PBE predicts that monoclinic TaW3Si8 [C2/m] (+1% uniaxial strain along [100]) has a longest distance from W to its first shell of neighbours of 2.688 Å and a mean transverse strain of -0.182 %.
PBEsol predicts that monoclinic MgZn3O4 [Cc] has a volume of 11.9 Å³/atom.
PBE+D3(BJ) gives Zn2NCl [P3m1] (+2% biaxial strain in the (0001) plane, other dimensions held) (remark: without LO-TO splitting) a top optical phonon of 585 cm-1.
SevenNet-0 (machine-learned potential) predicts that orthorhombic Ta2GaAl [Pmmm] (remark: doubtful: it relaxed to a cell whose proportions differ from the given one's by over 8%) has a lowest optical phonon at the zone centre (negative if imaginary) of 46.85 cm⁻¹.
PBEsol gives orthorhombic HfTaSi [Pnma] (on the lattice of HfMoSi) a mean distance to the nearest neighbour of 2.576 Å and a mean distance from the Ta site to its 6 nearest neighbours of 2.618 Å.
PET-OMAD-S+D3(BJ) (machine-learned potential) predicts that trigonal Hf2ZrSe6 [P-3m1] has a volume of 22.5 Å³/atom.
PBEsol gives cubic Ta6GaAl [Pm-3] a volume of 17.0 Å³/atom.
PBEsol gives MgCo3Ni3Sn6 [Cmm2] (-1.6% biaxial strain in the (001) plane) a net moment of 0.07 μB/atom.
B3LYP predicts that monoclinic SnGe3Se4 [C2/m] has a calculated band gap of 0.21 eV.
TPSS gives Ti3Mo3Al2C4 [P-3m1] (at 4 GPa) (remark: doubtful: the average over energy may be far from the value at the Fermi level itself, and can even change the other way) a density of states within about 0.4 eV of the Fermi level of 0.441 states/eV per atom.
PBE+U predicts that Ba2GdHg10Zn [Immm] has a lattice constant a of 4.898 Å, a lattice constant b of 11.33 Å and a lattice constant c of 14.09 Å.
PBE predicts that KTaO3 [Pm-3m] (-2% biaxial strain in the (001) plane) (remark: without LO-TO splitting) has a top optical phonon of 576 cm-1. In experiments on unstrained KTaO3 (cubic perovskite, Pm-3m), the highest zone-centre phonon is 838 cm⁻¹ (295 K, infrared reflectance).